First-principles data

According to HSE06 on r²SCAN geometries, a Zn atom (bonded to 4 O; 2.30 Å from the defect) at interstitial H (charge -1; as H on metal; nearest metals In at 1.8 Å, Zn at 1.9 Å, Zn at 1.9 Å, Zn at 2.3 Å and Ga at 3.2 Å) in amorphous mixed oxide of indium, gallium and zinc in the atomic proportions 2:1:1 (remark: such values missed their lab check; a learned potential made the glass; usually not the lowest form at this charge) has a ⁶⁷Zn quadrupolar coupling constant C_Q of 15.6 MHz. At the LAK on r²SCAN geometries level, a Zn atom (bonded to 5 O; to 3 O without the defect; 3.49 Å from the defect) at interstitial H (charge -1; as H on metal; nearest metals Zn at 1.7 Å, Zn at 1.7 Å, In at 2.6 Å, Zn at 2.8 Å and Zn at 3.0 Å) in a-In-Zn-O (cation ratio In:Zn = 1:3) (remark: such values missed their lab check; a learned potential made the glass; usually not the lowest form at this charge; includes a lasting rearrangement of the glass) shows a ⁶⁷Zn quadrupolar coupling constant C_Q of 15.6 MHz. According to HSE06 on r²SCAN geometries, a Zn atom (bonded to 5 O; to 4 O without the defect; 2.72 Å from the defect) at interstitial H (charge +1; as a hydroxyl; nearest metals Ga at 2.5 Å, In at 2.5 Å, In at 2.5 Å, Zn at 2.7 Å and In at 3.3 Å) in amorphous mixed oxide of indium, gallium and zinc in the atomic proportions 4:1:1 (remark: such values missed their lab check; a learned potential made the glass; the sign means little, as η is near 1) has a ⁶⁷Zn quadrupolar coupling constant C_Q of 25.2 MHz. At the LAK on r²SCAN geometries level, a Zn atom (bonded to 4 O; 3.75 Å from the defect) at an O vacancy holding one H (charge +1; as H on metal; the missing O was bonded to 2 Ga and 2 Zn; nearest metals Ga at 1.9 Å, Zn at 2.1 Å, Zn at 2.5 Å, Ga at 3.0 Å and Zn at 3.1 Å) in amorphous mixed oxide of indium, gallium and zinc in the atomic proportions 1:3:6 (remark: such values missed their lab check; a learned potential made the glass) shows a ⁶⁷Zn quadrupolar coupling constant C_Q of 26.1 MHz. According to HSE06 on r²SCAN geometries, a Zn atom (bonded to 4 O; 2.64 Å from the defect) at interstitial H (charge -1; as a hydroxyl; nearest metals Zn at 2.5 Å, Zn at 2.5 Å, In at 2.5 Å, Zn at 2.6 Å and Zn at 2.8 Å) in amorphous In-Zn oxide (In:Zn = 1:2) (remark: such values missed their lab check; a learned potential made the glass; metals trap two of the electrons, and in HSE06 such forms are almost never as stable as charge +1) has a ⁶⁷Zn quadrupolar coupling constant C_Q of 26.0 MHz. At the LAK on r²SCAN geometries level, a Zn atom (bonded to 3 O and 1 H; to 4 O without the defect; 1.73 Å from the defect) at an O vacancy holding two H (charge +2; as one H on metal and a hydroxyl; the missing O was bonded to 1 In, 1 Ga and 2 Zn; nearest metals Zn at 1.8 Å, Zn at 2.0 Å, Ga at 2.2 Å, In at 2.9 Å and Zn at 3.3 Å) in amorphous mixed oxide of indium, gallium and zinc in the atomic proportions 2:1:2 (remark: such values missed their lab check; a learned potential made the glass) shows a ⁶⁷Zn quadrupolar coupling constant C_Q of 10.6 MHz. At the r2SCAN meta-GGA level, a Zn atom (bonded to 4 O at 1.86 to 2.09 Å) in a-InGaZnO4 (cooling rate 270 K/ps) (defect-free, quenched sample 7) (remark: such values missed their lab check; a learned potential made the glass) shows a ⁶⁷Zn quadrupolar coupling constant C_Q of -25.8 MHz and an electric-field-gradient (EFG) asymmetry η of 0.83. At the r²SCAN with semicore states level, a Zn atom (bonded to 4 O at 1.91 to 2.08 Å) (the highest in coupling of 3 such) in amorphous In-Ga-Zn oxide (In:Ga:Zn = 2:2:1) (defect-free, quenched sample 1) (remark: such values missed their lab check; a learned potential made the glass) shows a ⁶⁷Zn quadrupolar coupling constant C_Q of 27.1 MHz. At the HSE06 on r²SCAN geometries level, a Zn atom (bonded to 4 O; 2.53 Å from the defect) at an O vacancy holding two H (charge +2; as one H on metal and a hydroxyl; the missing O was bonded to 2 Ga and 1 Zn; nearest metals Ga at 1.8 Å, Ga at 1.9 Å, Zn at 2.3 Å, Zn at 2.7 Å and Zn at 3.6 Å) in a-Ga-Zn-O (cation ratio Ga:Zn = 1:2) (remark: such values missed their lab check; a learned potential made the glass) shows a ⁶⁷Zn quadrupolar coupling constant C_Q of 20.2 MHz. At the r2SCAN meta-GGA level, a Zn atom (bonded to 4 O at 1.92 to 2.17 Å) in amorphous mixed oxide of indium, gallium and zinc in the atomic proportions 5:1:3 (defect-free, quenched sample 4) (remark: such values missed their lab check; a learned potential made the glass) shows a ⁶⁷Zn quadrupolar coupling constant C_Q of 21.4 MHz and an electric-field-gradient (EFG) asymmetry η of 0.67. According to r2SCAN meta-GGA, a Zn atom (bonded to 4 O; 2.40 Å from the defect) at an O vacancy (charge +2; the missing O was bonded to 1 In, 1 Ga and 2 Zn; nearest metals Zn at 2.4 Å, Zn at 2.4 Å, Ga at 2.6 Å, Zn at 3.3 Å and Ga at 3.4 Å) in amorphous mixed oxide of indium, gallium and zinc in the atomic proportions 1:1:2 (remark: such values missed their lab check; a learned potential made the glass; includes a lasting rearrangement of the glass) has a ⁶⁷Zn quadrupolar coupling constant C_Q of 30.0 MHz and an electric-field-gradient (EFG) asymmetry η of 0.59. At the LAK on r²SCAN geometries level, a Zn atom (bonded to 4 O; 3.37 Å from the defect) at interstitial H (charge -1; as a hydroxyl; nearest metals Zn at 2.4 Å, In at 2.6 Å, In at 2.8 Å, In at 2.9 Å and In at 3.1 Å) in amorphous In-Ga-Zn oxide (In:Ga:Zn = 5:1:6) (remark: such values missed their lab check; a learned potential made the glass; metals trap two of the electrons, and in HSE06 such forms are almost never as stable as charge +1; includes a lasting rearrangement of the glass) shows a ⁶⁷Zn quadrupolar coupling constant C_Q of 22.4 MHz. At the r2SCAN meta-GGA level, a Zn atom (bonded to 5 O at 1.98 to 2.21 Å) in a-In-Zn-O (cation ratio In:Zn = 1:5) (defect-free, quenched sample 1) (remark: such values missed their lab check; a learned potential made the glass; the sign means little, as η is near 1) shows a ⁶⁷Zn quadrupolar coupling constant C_Q of -20.4 MHz and an electric-field-gradient (EFG) asymmetry η of 0.94. At the r2SCAN meta-GGA level, a Zn atom (bonded to 4 O at 1.87 to 2.05 Å) in amorphous mixed oxide of indium, gallium and zinc in the atomic proportions 3:1:2 (defect-free, quenched sample 5) (remark: such values missed their lab check; a learned potential made the glass) shows a ⁶⁷Zn quadrupolar coupling constant C_Q of -27.6 MHz and an electric-field-gradient (EFG) asymmetry η of 0.37. According to HSE06 on r²SCAN geometries, a Zn atom (bonded to 4 O at 1.92 to 2.17 Å) in amorphous mixed oxide of indium, gallium and zinc in the atomic proportions 1:2:1 (defect-free, quenched sample 3) (remark: such values missed their lab check; a learned potential made the glass) has a ⁶⁷Zn quadrupolar coupling constant C_Q of 28.6 MHz. At the LAK on r²SCAN geometries level, a Zn atom (bonded to 4 O at 1.95 to 2.06 Å) (the lower in coupling of 2 such) in amorphous mixed oxide of indium, gallium and zinc in the atomic proportions 2:1:3 (defect-free, quenched sample 1) (remark: such values missed their lab check; a learned potential made the glass) shows a ⁶⁷Zn quadrupolar coupling constant C_Q of 16.3 MHz.